1. Al₂Fe₂OsSi₃ in P-1, #2: r²SCAN density 7.13 g/cm³, energy above competing phases 67 meV/atom, cohesive energy 5.18 eV/atom
2. Ti3Te in Pm-3n: r²SCAN+rVV10 density 6.51 g/cm³, cohesive energy 4.69 eV/atom, states at Fermi level 1.193 per eV per atom
3. AlPt₄TiZn₂ in P4/mmm, #123: PBEsol density 14.34 g/cm³, energy above competing phases 34 meV/atom, states at Fermi level 0.30 per eV per atom
4. ordered In₀.₂₅Ga₀.₇₅As in I-42m, #121: r²SCAN+rVV10 density 5.44 g/cm³, energy above competing phases 12 meV/atom, cohesive energy 3.41 eV/atom
5. Tl2PtSiS4 in I4/mcm: r²SCAN+rVV10 density 6.82 g/cm³, energy above competing phases 28 meV/atom, cohesive energy 4.11 eV/atom
6. LiBC in R3m: vdW-DF3-opt2 density 2.08 g/cm³, energy above competing phases 47 meV/atom
7. GeO₆Sn₂ in P4₂/mnm, #136: r²SCAN density 6.74 g/cm³, energy above competing phases 28 meV/atom, cohesive energy 4.87 eV/atom
8. B₂CNi₂Pr in I4/mmm, #139: r²SCAN density 7.08 g/cm³, energy above competing phases -19 meV/atom, states at Fermi level 0.35 per eV per atom